DFT results

Within r2SCAN+U, trigonal Mo2PuKO8 [P-3m1, #164] is found to have a nearest neighbours (Mo–O) of 1.72 Å, a nearest neighbours (Pu–O) of 2.33 Å and a nearest neighbours (K–O) of 2.85 Å. Within DFT (r2SCAN), tetragonal Pd3Ni [I4/mmm, #139] is found to have a nearest neighbours (Ni–Pd) of 2.71 Å and a nearest neighbours (Pd–Pd) of 2.71 Å. tetragonal Zn3NbTi2 [P4/mmm, #123] was studied in DFT (r2SCAN), where its nearest neighbours (Ti–Zn) equals 2.77 Å and its nearest neighbours (Nb–Zn) equals 2.82 Å. rhombohedral Ga5Co10Mn4Cr [R-3m, #166] was studied in DFT (r2SCAN), where its nearest neighbours (Mn–Co) equals 2.41 Å, its nearest neighbours (Co–Ga) equals 2.44 Å and its nearest neighbours (Cr–Co) equals 2.44 Å. monoclinic C32H28CaO14PbS4 [C2/m, #12] was studied in r2SCAN+rVV10, where its nearest neighbours (H–C) equals 1.08 Å, its nearest neighbours (C–O) equals 1.25 Å, its nearest neighbours (C–C) equals 1.38 Å, its nearest neighbours (O–S) equals 1.44 Å, its nearest neighbours (Ca–O) equals 2.30 Å and its nearest neighbours (Pb–O) equals 2.59 Å. Within DFT (r2SCAN), orthorhombic Rh3Ba2 [Fdd2, #43] is found to have a nearest neighbours (Rh–Rh) of 2.55 Å and a nearest neighbours (Ba–Rh) of 3.05 Å. Within DFT (r2SCAN), orthorhombic In8Au2Ir3 [Cmmm, #65] is found to have a nearest neighbours (Ir–In) of 2.76 Å and a nearest neighbours (Au–In) of 2.78 Å. Within DFT (r2SCAN), rhombohedral Ni9Hf2Ca [R-3m, #166] is found to have a nearest neighbours (Ni–Ni) of 2.37 Å, a nearest neighbours (Hf–Ni) of 2.74 Å and a nearest neighbours (Ca–Ni) of 2.80 Å. orthorhombic VCuLiO4 was studied in r2SCAN+U, where its nearest neighbours (V–O) equals 1.67 Å, its nearest neighbours (Cu–O) equals 1.97 Å and its nearest neighbours (Li–O) equals 2.09 Å. Within DFT (r2SCAN), monoclinic Zn5Au4Cu2 [P2/m, #10] is found to have a nearest neighbours (Cu–Cu) of 2.44 Å, a nearest neighbours (Cu–Zn) of 2.48 Å and a nearest neighbours (Au–Zn) of 2.63 Å. Within DFT (r2SCAN), Na4GeO3 [Cc] is found to have a nearest neighbours (Ge–O) of 1.83 Å and a nearest neighbours (Na–O) of 2.24 Å. Within DFT (r2SCAN), orthorhombic Nd2S3 is found to have a nearest neighbours (Nd–S) of 2.83 Å.